First-principles data

With r²SCAN+rVV10, we obtain for monoclinic BiP (space group #12) an electronic density of states at the Fermi level N(EF) of 0.31 per eV per atom.
With r²SCAN, we obtain for tetragonal CrMo2Si (space group #131) an electronic density of states at the Fermi level N(EF) of 0.48 per eV per atom.
Calculations on trigonal Fe8GaNb3 (space group #156) with r²SCAN yield an electronic density of states at the Fermi level N(EF) of 0.76 per eV per atom.
Calculations on In4As3S (space group I-42m) with r²SCAN+rVV10 yield an electronic density of states at the Fermi level N(EF) of 0.25 per eV per atom.
With r²SCAN, we obtain for tetragonal ordered Ta0.5Nb2.5Rh (space group #115) an electronic density of states at the Fermi level N(EF) of 0.51 per eV per atom.
With r²SCAN, we obtain for cubic Ni8RhTe8 (space group #225) an electronic density of states at the Fermi level N(EF) of 0.87 per eV per atom.
Calculations on hexagonal Co2La2Te (space group #194) with r²SCAN yield an electronic density of states at the Fermi level N(EF) of 0.40 per eV per atom.
With r²SCAN, we obtain for Ag5Al3 (space group Pmm2) an electronic density of states at the Fermi level N(EF) of 0.30 per eV per atom.
With r²SCAN, we obtain for HfNbMo14 (space group Cmmm) an electronic density of states at the Fermi level N(EF) of 0.50 per eV per atom.
Calculations on monoclinic AgMo6Se6 (space group #12) with r²SCAN+rVV10 yield an electronic density of states at the Fermi level N(EF) of 0.33 per eV per atom.
Calculations on Cu3Cr9Se16 (space group R3m) with r²SCAN yield an electronic density of states at the Fermi level N(EF) of 0.27 per eV per atom.
With r²SCAN, we obtain for tetragonal GaSc5Si2 (space group #140) an electronic density of states at the Fermi level N(EF) of 0.57 per eV per atom.